First-principles data

Task: estimate the ωB97M-V/C-PCM//B3LYP-D4 result for the cleavage of the Al–N bond by aqueous OH⁻ in the AlCl2(H2O)-NHAl(OH)2(H2O) cluster model of AlN (3 further explicit waters, etchant at 1 mol/L, hydrolysis) (remark: this method missed its lab check; includes the metal's uptake of water; the metal may hold too few waters; forms with a further bridge, which can be much lower, were left out).
Answer: Gibbs free energy of association of the separated reactants into the reactant complex at 25 °C -79.5 kJ/mol, free energy change from the separate reactants to the Al-N bond-breaking transition state at 25 °C -49.9 kJ/mol and Gibbs free energy of the product complex relative to the separated reactants at 25 °C -133.6 kJ/mol

Q: What does r2SCAN-D4/SMD//B3LYP-D4 give for aqueous-phase scission of the silicon–germanium bond in SiH2(GeH3)-GeH3 (a molecular model for SiGe) by HF (6 further explicit waters, etchant at 1 mol/L, associative path) (remark: this method missed its lab check)?
A: The Gibbs free energy of association of the separated reactants into the reactant complex at 25 °C is 29.0 kJ/mol, the first transition-state free energy referenced to the reactants at infinite separation (silicon–fluorine bond formation, 25 °C) is 67.2 kJ/mol, the Gibbs free energy of the first intermediate (adduct) relative to the separated reactants at 25 °C is 63.5 kJ/mol, the relative free energy of the bond-cleaved second intermediate bearing a new group on its center (25 °C, sum of isolated reactants set to zero) is 89.2 kJ/mol and the Gibbs free energy of the product complex relative to the separated reactants at 25 °C is -13.8 kJ/mol.

Task: estimate the PBE0-D3(BJ)/SMD//B3LYP-D4 result for aqueous H2O2 oxidation of Si–H in Si(SiH3)F2-H with NH3 present, a cluster model of Si (3 further explicit waters, etchant at 1 mol/L, its parts already together, multistep oxidation) (remark: this method missed its lab check).
Answer: Gibbs free energy of association of the separated reactants into the reactant complex at 25 °C 27.0 kJ/mol, G(TS1) − G(separated reactants) for Si–O bond formation with H transfer at 25 °C 32.6 kJ/mol, G(adduct intermediate) − G(separated reactants) at 25 °C -10.6 kJ/mol, relative Gibbs energy of TS2 at 25 °C (forming H-O, breaking Si-H and O-O, transferring H, separated reactants = 0) 34.1 kJ/mol and Gibbs free energy of the product complex relative to the separated reactants at 25 °C -463.0 kJ/mol

Q: What does ωB97M-V/SMD//B3LYP-D4 give for the aqueous cleavage of the Si-Si bond of SiH(OH)-Si on an edge of a ten-atom cage cut from silicon and capped with H, as on a (100) face (a cluster model of silicon) by water (helped by NH3) (3 further explicit waters, etchant at 1 mol/L, direct path with no adduct) (remark: this method missed its lab check)?
A: The Gibbs free energy of association of the separated reactants into the reactant complex at 25 °C is 19.5 kJ/mol, the G_rel of TS1 (Si-O formation, Si-Si scission, H transfer, T = 25 °C, isolated reactants as zero) is 47.3 kJ/mol, the free energy at 25 °C of the bond-cleaved intermediate with a new group on the centre, relative to the isolated reactants is 15.6 kJ/mol, the G_rel of the 2nd TS (H transfer, 25 °C, reference: reactants at infinite separation) is 34.9 kJ/mol and the Gibbs free energy of the product complex relative to the separated reactants at 25 °C is -59.2 kJ/mol.